We ran PBEsol on HfZr2TiO8 (P2) (P2 order with 75% unlike pairs) and found that its energy per atom referenced to the C222-ordered phase with 100% unlike pairs is 0.419 meV per atom.